Calculated properties

At the Boltzmann equation in r2SCAN level, LaHfSi4C2N5 [Cmc2_1, No. 36] (temperature: 300) shows a r²SCAN-calculated mean κph at 300 K of 4.47 W m-1 K-1, a smallest eigenvalue of the κL tensor at 300 K (r2SCAN-BTE) of 4.04 W m-1 K-1, an anisotropy factor κ_lat(max)/κ_lat(min) at T = 300 K from the BTE with the r2SCAN meta-GGA of 1.18, a mean relative phonon linewidth at 300 K (r2SCAN) of 1.4 % and a Wigner coherence term as a fraction of the total lattice thermal conductivity at 300 K (r2SCAN, Boltzmann transport) of 8.45 %. At the Boltzmann equation in r2SCAN level, Cs4RbSiBiAs2 [P2_1/m, No. 11] (temperature: 300) shows a r²SCAN-calculated mean κph at 300 K of 0.23 W m-1 K-1, a smallest eigenvalue of the κL tensor at 300 K (r2SCAN-BTE) of 0.16 W m-1 K-1, an anisotropy factor κ_lat(max)/κ_lat(min) at T = 300 K from the BTE with the r2SCAN meta-GGA of 1.82, a r2SCAN Boltzmann-equation mean phonon linewidth relative to frequency at 300 K of 5.67 % and a Wigner coherence term as a fraction of the total lattice thermal conductivity at 300 K (r2SCAN, Boltzmann transport) of 40.63 %. At the Boltzmann equation in r2SCAN level, PtSiS [Pca2_1, No. 29] (temperature: 300) shows a r²SCAN-calculated mean κph at 300 K of 35.5 W m-1 K-1, a smallest eigenvalue of the κL tensor at 300 K (r2SCAN-BTE) of 26.60 W m-1 K-1, an anisotropy factor κ_lat(max)/κ_lat(min) at T = 300 K from the BTE with the r2SCAN meta-GGA of 1.57, a r2SCAN Boltzmann-equation mean phonon linewidth relative to frequency at 300 K of 0.23 % and a Wigner coherence term as a fraction of the total lattice thermal conductivity at 300 K (r2SCAN, Boltzmann transport) of 0.15 %. According to Boltzmann equation in r2SCAN, beryllium telluride (BeTe) [F-43m, No. 216] (temperature: 300) has a r²SCAN-calculated mean κph at 300 K of 77.3 W m-1 K-1, a smallest eigenvalue of the κL tensor at 300 K (r2SCAN-BTE) of 77.35 W m-1 K-1, an anisotropy factor κ_lat(max)/κ_lat(min) at T = 300 K from the BTE with the r2SCAN meta-GGA of 1.00, a r2SCAN Boltzmann-equation mean phonon linewidth relative to frequency at 300 K of 0.23 % and a Wigner coherence term as a fraction of the total lattice thermal conductivity at 300 K (r2SCAN, Boltzmann transport) of 0.23 %.